{"formula": "Fe2TaTi", "sg": "Fm-3m", "xc": "PBEsol", "average DOS within approximately ±0.2 eV of the Fermi level [states/eV per atom]": 0.782, "average Fermi velocity [10⁵ m/s]": 3.499, "degree of spin polarisation around EF [%]": 63.10, "isotropic shear modulus μ (Hill approximation) [GPa]": 79.46, "VRH-averaged elastic modulus E [GPa]": 213.2, "elastic stiffness constant C11 [GPa]": 341.9}
{"formula": "W2MoO9", "sg": "Cmmm", "case": "+1% biaxial strain in the (010) plane", "xc": "PBEsol", "cell volume per atom [A^3/atom]": 15.2}
{"formula": "B4Hf3V", "sg": "Pm", "xc": "PBE", "ΔEf [eV atom⁻¹]": -0.69}
{"formula": "Ge7Se8Sn", "sg": "Cm", "case": "+1.6% biaxial strain in the (001) plane", "xc": "rVV10", "remark": "doubtful", "electron effective mass [m_e]": 0.31}